Computed values

## (10-11) hexagonal niobium diboride surface, 12.5 Å film
DFT (r2SCAN) results
surface formation energy: 1.83 J m-2

## (1 1 0) cubic zinc sulfide surface, 7.7 Å film
DFT (PBE) results
surface formation energy: 0.41 J m-2

## (0 0 1) cubic nickel hydride surface (Fm-3m, no. 225), 9.3 Å film
DFT (PBEsol) results
surface formation energy: 1.56 J m-2

## (1 1 0) cubic NiMoSi surface (F-43m, no. 216), 4.0 Å film
DFT (PBE) results
surface formation energy: 1.70 J m-2

## Zr2N (P42/mnm), (100) surface, 8.1 Å film
DFT (r2SCAN) results
surface formation energy: 2.49 J m-2

## periclase (magnesium oxide), (1 1 0) face, 9.0 Å film
SevenNet-l3i5 (machine-learned potential) results
surface formation energy: 2.06 J m-2
expt.: MgO (Fm-3m): mean surface energy = 1.2 J/m² (approximate)

## (0001) β-silicon nitride surface, 4.4 Å film
DFT (LDA) results
remark: doubtful: it includes the strain energy of another functional's geometry
surface formation energy: 3.26 J m-2
expt.: Si3N4 (phase not stated): mean surface energy = 1.8 J/m² (clean powder)

## (0 0 1) orthorhombic TiHf<sub>2</sub>C<sub>3</sub> surface (Immm, no. 71), 9.6 Å film
DFT (PBE) results
remark: doubtful: it includes the strain energy of another functional's geometry
surface formation energy: 3.58 J m-2

## (11-20) rhombohedral ZrSiC<sub>2</sub> surface (R3m, no. 160), 9.9 Å film
optB88-vdW results
remark: doubtful: it includes the strain energy of another functional's geometry
surface formation energy: 1.48 J m-2

## (11-20) ilmenite cadmium metastannate surface (R-3, no. 148), 11.0 Å film
MACE-MPA-0+D3(BJ) (machine-learned potential) results
surface formation energy: 1.41 J m-2

## (11-20) rhombohedral ordered Mg<sub>0.5</sub>Hg<sub>0.5</sub>Se surface (R3m, no. 160), 8.6 Å film
r2SCAN+D3(BJ) results
remark: doubtful: it includes the strain energy of another functional's geometry
surface formation energy: 0.45 J m-2

## AgFeAs (P4/nmm), (001) surface, 6.0 Å film
DFT (PBE) results
remark: doubtful: it includes the strain energy of another functional's geometry
surface formation energy: 0.67 J m-2